crystal  system  theory  shortest bond length Hf-O [Å]  longest bond length Hf-O [Å]  bond length Hf-Cl (to the adsorbate) [Å]
hydroxyl-covered monoclinic HfO2(-111) with OH densities of 2.3 nm⁻² (terminal) and 2.3 nm⁻² (bridging)  surface Hf atom (bonded to 6 O, and to Cl of the adsorbate; 1.8 Å below the adsorbate-free surface's top heavy atom; one of 2 alike) beside intact adsorbed InCl3, θ = 0.76 nm⁻²  r2SCAN+rVV10  2.05  2.28  2.71